Calculated properties

PtS2, sheet, +1% biaxial strain in its plane | PET-OMAD-S (machine-learned potential) | energy difference ΔE with respect to the unstrained lattice: 2.087 meV per atom | avg. in-plane σ_2D (tension > 0): 0.902 N/m